Simulation summary

diamond (C), Pd on a lattice site, charge +1, spin 1/2, about C3v symmetry, nucleus: C with 4 C at 1.54 to 1.57 Å, 2.55 Å from the atom with the most spin, mean of 6 alike
functional: r²SCAN on HSE06 geometries
remark: in a test radical the isotropic part was over 25% off the all-electron value
¹³C Fermi contact term a: 7.25 MHz
axial component b of the carbon-13 hyperfine tensor (A∥ = a + 2b): 1.37 MHz